Simulation summary

r²SCAN+U run on CsRb₃Ba₄Fe₂Nb₆O₂₄ (R3m) finished: heat of formation = -2.82 eV/atom
r²SCAN+U run on Ti₈O₁₃ (R-3) finished: heat of formation = -3.17 eV/atom
r²SCAN+rVV10 run on Cs₂ZnHfTe₄ (C2/c) finished: heat of formation = -1.00 eV/atom
r²SCAN+rVV10 run on CsTbO2 (P63/mmc) finished: heat of formation = -2.98 eV/atom
r²SCAN run on K₂LiVO₄ (P2₁/c) finished: heat of formation = -2.43 eV/atom
HSE run on Li₃LaTi₂Nb₂O₁₂ (R3) finished: heat of formation = -2.91 eV/atom
r²SCAN+U run on NiSn(BO3)2 (R-3) finished: heat of formation = -2.20 eV/atom
r²SCAN run on TaMo (Imma) finished: heat of formation = -0.19 eV/atom
HSE run on Ag₂CuTaTe₄ (P-42m) finished: heat of formation = -0.36 eV/atom
r²SCAN+D4 run on germanium(II) selenide (Cmcm) finished: heat of formation = -0.22 eV/atom; vs measured: GeSe (Pnma): formation enthalpy -50.3 kJ/mol, or -0.26066 eV/atom (298.15 K)
HSE run on ZnBe₃Se₄ (Pmm2) finished: heat of formation = -0.90 eV/atom
HSEsol run on Tl₂Hg₄AlCl₉ (P1) finished: heat of formation = -1.00 eV/atom
r²SCAN run on BaGa₂Si₄ (Cmcm), nonmagnetic calculation finished: heat of formation = -0.27 eV/atom
r²SCAN run on TaIrAl (Cmcm) finished: heat of formation = -0.68 eV/atom
r²SCAN run on Cu₃GaS₄ (Pmn2₁) finished: heat of formation = -0.50 eV/atom
HSE run on LuTiTaO6 (P21/c) finished: heat of formation = -3.30 eV/atom